Simulation summary

compound & symmetry & functional & remark & mixing energy relative to Ni$_{2}$CuAl$_{5}$ and Ni$_{2}$AuAl$_{5}$ in the P2 structure [meV/atom] \\
\hline
Ni4CuAuAl10 & C2 & OFR2 & doubtful: it includes the strain energy of another functional's geometry & -1.230 \\